Computed values

HSE06 ΔSCF on r2SCAN+rVV10 geometries run on bare amorphous Al2O3, surface Al atom (bonded to 3 O, and to Ru of the adsorbate; 0.5 Å below the adsorbate-free surface's top heavy atom) beside intact adsorbed RuCp2, coverage 0.90 per nm² (remark: its lab check passed, but had no case like this; one small patch, and a learned potential made the glass; its calibration, in a metal, may not carry over; a bond of the surface opens) finished: core-level Al 2p3/2 binding energy (from the vacuum level of the adsorbate-free surface, calibrated to one measured line) = 80.24 eV
PBEsol ΔSCF on r2SCAN+rVV10 geometries run on clean (111) surface of aluminum, surface Al atom (bonded to 8 Al, and to Ru of the adsorbate; 0.2 Å above the adsorbate-free surface's top heavy atom) beside the adsorbed product of the step RuCp2 → Ru(C5H5)* + C5H5*, θ = 0.91 nm⁻² (remark: its lab check passed, but had no case like this; the product may have lower forms) finished: core-level Al 2p3/2 binding energy (from the Fermi level, calibrated to one measured line) = 72.85 eV, core-level Al 2p3/2 binding-energy shift (relative to the substrate's own line) = 0.20 eV